Calculations on Cu2ZnSiTe4 (110)/Cs2PtCl6 (110) with r²SCAN+rVV10 yield a work of separation of 0.24 J/m2, a minimum distance across the interface d$_{min}$ of 2.20 Å and an interfacial dipole of -0.20 eV.

With r²SCAN+rVV10, we obtain for the CuAu(101)/NaF(001) interface (remark: this method failed a lab check: a work of adhesion's change between two substrates) a work of separation of 0.39 J/m2, an effective work of adhesion min(W$_{sep}$, 2γ_metal) of 0.39 J/m2 and a Young contact angle θ$_{Y}$ of 136 °.